Relaxed structures from a DFT study of one impact of a neutral 5 eV F atom on bare Cu(111); incident along the normal, on a line that passes 0.71 Å from Cu at the top and 1.90 Å from Cu at the top

They can include metastable forms, forms that only their symmetry keeps from distorting, and reference structures, such as a clean host or a free molecule. Many lattices were held, and may come from another functional. Learned potentials proposed many of the starting structures, and made any amorphous part.

A slab after an impact (155 Cu and 1 F atoms), relaxed in r2SCAN with the first 31 atoms held:
156
Lattice="13.0813 5.035 0 -10.9011 8.8113 0 0 0 22.2" pbc="T T F"
Cu 0.727 1.259 2
Cu -1.453 2.518 2
Cu 2.907 2.518 2
Cu -3.634 3.776 2
Cu 0.727 3.776 2
Cu 5.087 3.776 2
Cu 9.448 3.776 2
Cu -5.814 5.035 2
Cu -1.454 5.035 2
Cu 2.907 5.035 2
Cu 7.267 5.035 2
Cu 11.628 5.035 2
Cu -3.634 6.294 2
Cu 0.727 6.294 2
Cu 5.087 6.294 2
Cu 9.448 6.294 2
Cu -5.814 7.552 2
Cu -1.454 7.552 2
Cu 2.907 7.552 2
Cu 7.267 7.553 2
Cu -7.994 8.811 2
Cu -3.634 8.811 2
Cu 0.727 8.811 2
Cu 5.087 8.811 2
Cu -5.814 10.07 2
Cu -1.453 10.07 2
Cu 2.907 10.07 2
Cu -3.634 11.329 2
Cu 0.727 11.329 2
Cu 5.087 11.329 2
Cu 2.907 12.587 2
Cu -0.737 1.266 4.084
Cu -2.916 2.517 4.085
Cu 1.448 2.517 4.086
Cu 5.824 2.521 4.084
Cu -0.725 3.785 4.082
Cu 3.633 3.776 4.08
Cu 7.991 3.781 4.081
Cu -2.906 5.028 4.081
Cu 1.463 5.036 4.087
Cu 5.807 5.032 4.085
Cu 10.176 5.035 4.083
Cu -5.083 6.295 4.08
Cu -0.733 6.295 4.08
Cu 3.633 6.302 4.089
Cu 7.993 6.292 4.085
Cu -7.263 7.544 4.083
Cu 1.454 7.544 4.086
Cu 5.818 7.549 4.084
Cu -2.908 7.55 4.079
Cu -9.45 8.812 4.079
Cu -5.092 8.812 4.079
Cu -0.722 8.814 4.08
Cu 3.634 8.812 4.082
Cu 7.987 8.814 4.086
Cu -7.267 10.072 4.078
Cu -2.907 10.061 4.079
Cu 1.454 10.067 4.08
Cu 5.813 10.066 4.081
Cu -0.736 11.328 4.08
Cu 3.632 11.333 4.082
Cu 1.451 12.585 4.08
Cu 0 0.001 6.154
Cu 2.18 1.262 6.154
Cu -0.013 2.518 6.166
Cu 4.358 2.517 6.153
Cu -2.19 3.78 6.165
Cu 2.184 3.784 6.162
Cu 6.543 3.785 6.166
Cu -4.367 5.027 6.162
Cu 0.001 5.031 6.159
Cu 4.365 5.034 6.163
Cu 8.715 5.036 6.165
Cu -6.54 6.289 6.164
Cu -2.177 6.296 6.156
Cu 2.182 6.292 6.185
Cu 6.538 6.301 6.169
Cu 10.897 6.297 6.169
Cu -4.357 7.544 6.153
Cu 0.007 7.547 6.159
Cu 4.354 7.547 6.168
Cu 8.721 7.549 6.173
Cu -8.718 7.555 6.153
Cu -6.533 8.814 6.152
Cu -2.186 8.81 6.155
Cu 2.184 8.813 6.163
Cu 6.537 8.807 6.168
Cu -4.359 10.071 6.152
Cu 0 10.058 6.155
Cu 4.363 10.068 6.158
Cu -2.176 11.33 6.155
Cu 2.179 11.327 6.156
Cu -0.002 12.588 6.157
Cu 0.738 1.263 8.229
Cu 2.924 2.521 8.238
Cu 0.741 3.778 8.235
Cu 5.086 3.777 8.237
Cu 9.448 3.767 8.232
Cu -1.443 5.035 8.232
Cu 11.638 5.03 8.23
Cu -3.638 6.298 8.228
Cu 5.074 6.29 8.24
Cu -1.451 7.543 8.231
Cu -5.814 7.556 8.228
Cu -7.994 8.813 8.228
Cu -3.627 8.814 8.229
Cu 0.727 8.803 8.242
Cu 5.079 8.818 8.242
Cu -5.809 10.063 8.228
Cu -1.453 10.064 8.231
Cu 2.909 10.062 8.242
Cu -3.643 11.324 8.228
Cu 0.73 11.326 8.229
Cu 5.092 11.336 8.231
Cu 2.916 12.58 8.229
Cu -1.456 2.516 8.272
Cu -3.63 3.773 8.259
Cu -5.805 5.02 8.263
Cu 2.907 5.029 8.273
Cu 7.277 5.042 8.269
Cu 0.737 6.297 8.255
Cu 9.442 6.3 8.264
Cu 2.914 7.55 8.277
Cu 7.262 7.543 8.272
Cu -0.695 1.237 10.305
Cu 1.462 2.513 10.309
Cu 5.811 2.507 10.309
Cu 7.992 3.746 10.304
Cu -0.701 3.795 10.307
Cu 5.795 5.019 10.31
Cu 10.2 4.998 10.296
Cu -2.88 5.084 10.294
Cu -5.081 6.315 10.305
Cu -0.715 6.305 10.315
Cu -7.264 7.549 10.309
Cu 5.766 7.547 10.304
Cu -2.904 7.571 10.312
Cu -9.437 8.805 10.307
Cu -5.093 8.811 10.309
Cu -0.721 8.814 10.314
Cu 7.965 8.856 10.345
Cu -7.266 10.063 10.315
Cu -2.906 10.061 10.311
Cu 1.456 10.061 10.315
Cu 5.793 10.074 10.307
Cu -0.727 11.313 10.307
Cu 3.631 11.33 10.324
Cu 1.461 12.564 10.311
Cu -2.835 2.523 10.354
Cu 3.639 3.762 10.364
Cu 1.471 5.032 10.367
Cu 7.973 6.23 10.381
Cu 3.626 6.294 10.378
Cu 1.452 7.543 10.372
Cu 3.615 8.815 10.369
F 8.735 7.557 11.79
